Calculated properties

## [WOF(OH)₂(H₂O)₂](aq) + e⁻ ⇌ [WF(OH)₄(H₂O)]⁻(aq)
ωB97M-V/SMD//B3LYP-D4 with no outer waters and a literature proton hydration energy results
remark: this method missed its lab check; the method's mean absolute error on like measurements is 0.49 V
standard half-cell reduction potential versus SHE: -1.15 V

## α-AlF3(01-12) at its sixfold site, ligand transfer F* + NbCl5 → Cl* + NbFCl4, which hands Cl to a top Al atom (originally bonded to 6 F), 1.92 nm² cell
ωB97M-V//r²SCAN+rVV10 results
remark: not checked against measurements
reactant adsorption energy before reaction (negative means binding): -1.82 eV
net reaction energy including product desorption, relative to the separated reactants: 0.03 eV
ΔE_rxn (separated reactants → adsorbed products, before desorption): -1.65 eV
desorption energy (E_des) of the gas-phase product: 1.68 eV

## (Mg, Si)-codoped w-Al₀.₆₇Sc₀.₃₃N with Mg on 8.33% and Si on 8.33% of cation sites, zero stress, single Al₂₄Sc₁₆Si₄Mg₄N₄₈ SQS, homogeneous polarization switching via the nonpolar h-BN-like phase
HSE06 on r²SCAN+rVV10 geometries results
remark: not checked against measurements
ferroelectric switching barrier: 91.7 meV per formula unit

## 2-atom antimony cluster adsorbed on θ-TaN(0001) whose next N sites are all filled by NH, lowest-energy structure lying parallel to the surface
PBEsol results
remark: an idealized termination
shortest Sb-Sb distance in the cluster: 2.51 Å
d_min(H_surf): 2.67 Å
net Bader charge of the cluster: -0.14 e
net spin magnetisation of the cluster by Hirshfeld partitioning: 0.0 Bohr magnetons
energy to detach the cluster from the support with its shape held frozen (positive if bound): 0.33 eV

## gaseous GaHBr, name: bromohydridogallium
binary-encounter-Bethe (BEB) theory on G0W0 levels//ωB97X-D3(BJ) results
remark: not checked against measurements
k_iz (Maxwellian, T_e = 2 eV): 4.1e-16 m³/s
k_iz (Maxwellian, T_e = 3 eV): 2.9e-15 m³/s
k_iz (Maxwellian, T_e = 5 eV): 1.6e-14 m³/s
k_iz (Maxwellian, T_e = 10 eV): 7.1e-14 m³/s

## polar orthorhombic (Pca21) Hf0.5Zr0.5O2 with La on 12.5% of the cation sites and W on 6.25% of the cation sites, stress-free, one quasi-random Hf13Zr13La4W2O64 cell, lowest unconstrained path found for polarization reversal in 32 formula units
PBEsol results
remark: not checked against measurements; the path passes a structure below both polar states
ferroelectric switching barrier: 5.2 meV per formula unit

## elemental silicon, (Au_Si–Crᵢ) defect complex, charge +1, spin 1, about C3v symmetry, nucleus: Si with 3 Si at 2.35 to 2.40 Å, 1 Au at 2.49 Å and 1 Cr at 2.72 Å, 2.72 Å from the atom with the most spin, mean of 3 alike
PBEsol on HSE06 geometries results
remark: may be spin-contaminated
atomic spin population (Voronoi partitioning): -0.071 electrons

## an adlayer of NH3 on Rh(100), 1.16 nm² cell
rev-vdW-DF2 results
integral adsorption energy per adsorbate at 0.9 nm⁻² (negative if bound): -1.17 eV
integral adsorption energy per adsorbate at 3.4 nm⁻² (negative if bound): -0.99 eV
integral adsorption energy per adsorbate at 5.2 nm⁻² (negative if bound): -0.82 eV
integral adsorption energy per adsorbate at 6.9 nm⁻² (negative if bound): -0.69 eV